The (10-1) surface of Sc5O6 [C2/m] was studied in r2SCAN meta-GGA, where its γ_surf equals 1.12 J m-2.

Within r2SCAN+D4, a (111)-oriented surface of C4 F12 O5 Sb2 [C2/c, No. 15] is found to have a γ_surf of 0.11 J m-2.

The (311) surface of CaMo2O4 [Fd-3m] was studied in r2SCAN+U (remark: may be polar), where its γ_surf equals 1.52 J m-2.

A (010)-oriented surface of Mn1 Pd5 [Cmmm, No. 65] was studied in r2SCAN meta-GGA, where its γ_surf equals 1.63 J m-2.